Y_{Np} in fluorite NpO2 (substituted fraction x = 1/8) was studied in DFT-PBEsol, where its a equals 5.316 Å, its average distance from the dopant site to its 8 nearest neighbors equals 2.347 Å and its ΔV/V (per-atom volumes) equals -0.619 %.

Within mBEEF, neutral C_{i} in AlCu6Mg [P-6m2, No. 187] (pure-element reservoirs, 24-atom supercell) (remark: doubtful: it includes the strain energy of another functional's geometry) is found to have a defect formation energy of 2.60 eV.

B_{Ge} in chalcopyrite MgGeAs2 (substituted fraction x = 1/8) was studied in DFT-r2SCAN, where its a equals 5.935 Å, its cell length c equals 10.84 Å, its average distance from the dopant site to its 4 nearest neighbors equals 2.115 Å and its ΔV/V (per-atom volumes) equals -3.138 %.

Within DFT-PBEsol, AuAsTe [P-1, No. 2] (remark: without LO-TO splitting) is found to have a highest Γ-point phonon frequency of 203 1/cm.